tetragonal FePt (100)/hexagonal CuAlO₂ (101̄0) stack | r2SCAN+rVV10 (remark: this method failed a lab check: work of separation) | work of separation: 1.14 J/m²
bct In (101)/rhombohedral PdCoO₂ (0001) stack | r2SCAN+rVV10 | work of separation: 3.75 J/m² | shortest distance across: 2.51 Å | contact potential: -0.540 eV
cubic ScS (100)/hexagonal BN (0001) stack | r2SCAN+rVV10 (remark: this method failed a lab check: work of separation) | work of separation: 0.366 J/m²
Pbam PbZrO3(001) on I-4 ZnGa2Te4(001), fit 2 | r2SCAN+rVV10 | work of separation: 1.00 J/m² | shortest distance across: 1.79 Å | interface dipole: -0.865 eV
hexagonal Zr (0001)/trigonal BaMg₂As₂ (0001) stack | r2SCAN+rVV10 (remark: this method failed a lab check: work of separation) | work of separation: 1.67 J/m²
Bi (0001) on N-terminated MoN (112̄0) | r2SCAN+rVV10 | work of separation: 0.470 J/m² | spacing: 2.26 Å
P63/mmc Re(10-11) on I-42d ZnGeP2(110) | r2SCAN+rVV10 (remark: this method failed a lab check: work of separation) | work of separation: 3.74 J/m²
hexagonal close-packed Os (0001)/orthorhombic Sb₂Se₃ (100) stack | r2SCAN+rVV10 (remark: this method failed a lab check: work of separation) | work of separation: 1.95 J/m²
α-SrTa₂O₆ (001)/monoclinic Ba₂TiO₄ (101̄) stack, lattice match 2 | r2SCAN+rVV10 | work of separation: 1.51 J/m² | shortest distance across: 1.92 Å | interface dipole: 1.14 eV
rhombohedral Ca₂AsI (101̄4)/tetragonal CdZnTe₂ (001) [zincblende (100)] stack | r2SCAN+rVV10 | work of separation: 0.887 J/m² | shortest distance across: 2.44 Å | interface dipole: -1.26 eV
cubic Nb₃Pt (110)/cubic RuAl (110) stack, lattice match 4 | r2SCAN+rVV10 | work of separation: 4.76 J/m² | shortest distance across: 2.47 Å | contact potential: -0.721 eV
hexagonal NdGa₂ (0001)/rhombohedral Bi₂GeTe₄ (0001) stack | r2SCAN+rVV10 (remark: this method failed a lab check: work of separation) | work of separation: 1.90 J/m²